| Compound | Space group | Functional | Result | measured |
|---|---|---|---|---|
| C7H6N2S2 | P21/c | r2SCAN+rVV10 | calculated band gap 2.86 eV | - |
| La3Rh2Ir | C2/m | r2SCAN | states at Fermi level with spin-orbit coupling 0.34 per eV per atom; cohesive energy with spin-orbit coupling 5.54 eV/atom | - |
| K₂PbPuTe₄ | P2/m | r2SCAN+rVV10 | electron density of states mass 13 m_e; effective density of conduction states at 300 K 1.2e+21 per cm³; distance to the next conduction band of its spin 0.00 eV; hole mass 1.2 m_e; hole density of states mass 2.6 m_e; effective density of valence states at 300 K 1e+20 per cm³ | - |
| WMn₃B₄ | Pm | r2SCAN | nearest neighbours (B–B) 1.80 Å; nearest neighbours (Mn–B) 2.17 Å; nearest neighbours (W–B) 2.27 Å | - |
| Ag12Zn3Ga | P4/mmm | r2SCAN | unscreened plasma energy of free electrons 7.68 eV; least unscreened plasma energy over polarisations 7.37 eV; plasmonic quality −ε1/ε2 at 633 nm 2.6; sunlight absorbed by an opaque piece 13 %; daylight through a 10 nm film 39 %; width of hyperbolic range 0.00 eV | - |
| Cs₂Pu₂F₇ | Cmmm | r2SCAN+U | net moment 1.00 μB per atom | - |
| NaLiPaSe3 | P21/m | r2SCAN+rVV10 shifted to the HSE06 gap | calculated onset above band gap 0.05 eV; onset of direct absorption at 10 per μm 4.04 eV; direct absorption at 589 nm 0.65 per μm; efficiency of an ideal solar cell 0.5 μm thick by direct absorption 17.0 % | - |
| YScPd4Ga2 | P-6m2 | r2SCAN | width of hyperbolic range 0.00 eV; mean interband ε2 from 800 to 2500 nm 27 | - |
| CePdAsO | P4/nmm | HSE06 | calculated band gap 0.00 eV | - |
| AuIn₂Se | Cmc2₁ | r2SCAN+rVV10 | states at the Fermi level 0.15 per eV per atom | - |
| KFeUS₃ | Cmcm | r2SCAN | nearest neighbours (Fe–S) 2.30 Å; nearest neighbours (U–S) 2.73 Å; nearest neighbours (K–S) 3.20 Å | - |
| α-ZnC₂O₄·2H₂O | - | HSE06 | calculated least direct gap 5.10 eV; calculated band gap with spin-orbit coupling 5.06 eV | - |
| Mg₄PdCu₂ | R-3m | r2SCAN | nearest neighbours (Mg–Cu) 2.64 Å; nearest neighbours (Mg–Pd) 2.74 Å | - |
| Hg(ClO₄)₂·6H₂O | P-3m1 | r2SCAN+rVV10 | hole mass (along c) 6.9 m_e | - |
| K2PtCl6-type Tl₂ZrCl₆ | - | r2SCAN+rVV10 shifted to the HSE06 gap | onset of direct absorption at 10 per μm 5.06 eV; direct absorption at 589 nm 0.00 per μm; efficiency of an ideal solar cell 0.5 μm thick by direct absorption 0.0 % | - |
| Ba₄La₃F₁₇ | P1 | r2SCAN | electrons per atom (filled shells, Ba 5p) 5.9; band centre from the valence band top (filled shells, Ba 5p) -8.98 eV; electrons per atom (filled shells, La 5d) 0.9; band centre from the valence band top (filled shells, La 5d) -2.64 eV; electrons per atom (filled shells, La 4f) 0.2; band centre from the valence band top (filled shells, La 4f) -1.90 eV | - |
| La₃Rh₇B₂ | I4/mmm | r2SCAN | plasma frequency 2.79 eV; rms Fermi velocity 2.68 ×10⁵ m/s; resistivity times mean free path 19.6 ×10⁻¹⁶ Ω m²; lowest plasma frequency 1.21 eV; highest plasma frequency 3.30 eV; resistivity times mean free path along best axis 14.1 ×10⁻¹⁶ Ω m² | - |
| gunningite (ZnSO₄·H₂O) | - | r2SCAN shifted to the HSE06 gap | refractive index at 589 nm (at 48° from c) 1.61; refractive index at 589 nm (along b) 1.62; refractive index at 589 nm (at 21° from a) 1.67 | refractive index = 1.576 (gunningite, at 589 nm, middle principal value) |
| PdIrTe3 | Cmc21 | r2SCAN | bulk modulus 105 GPa | - |
| Sr3Zn4In2 | C2/m | r2SCAN | nearest neighbours (Zn–Zn) 2.71 Å; nearest neighbours (Zn–In) 2.77 Å; nearest neighbours (Sr–Zn) 3.20 Å | - |
| MnNiPtZn | I-4m2 | r2SCAN | states at the Fermi level 0.19 per eV per atom | - |
| Y₃BiS₆ | R-3 | r2SCAN+rVV10 | mean Bader charge (Y) 2.05 e; mean Bader charge (Bi) 1.44 e; mean Bader charge (S) -1.27 e | - |
| C12H12N2O5 | P-1 | HSE06 | calculated band gap 3.49 eV | - |
| Ag3MoCl8 | C222 | r2SCAN+U+rVV10 | energy of formation -0.79 eV per atom | - |